r²SCAN gives Cd₂MgCaSe₄ (space group No. 10) (remark: doubtful) a one-third of the trace of the high-frequency dielectric tensor of 7.094 and a zero-frequency electronic refractive index (directional average) of 2.663. PBEsol gives half-Heusler ZrRhBi (ε_biax = +1% in the (001) plane) a strain energy of 2.943 meV/atom and an avg. in-plane stress (+ = tension) of 2.179 GPa.